According to r2SCAN, MnNi7 (space group No. 187) has a heat of formation of -0.06 eV per atom.